At the HSE06 level, Ba2SrIn2P4 [C2/m, monoclinic] shows an average nearest-neighbor distance for phosphorus atoms of 2.562 Å.
At the HSE06 level, In2Al2BAs3P2 [Cm] shows an average nearest-neighbor distance for phosphorus atoms of 2.114 Å and an average nearest-neighbor distance for arsenic atoms of 2.312 Å.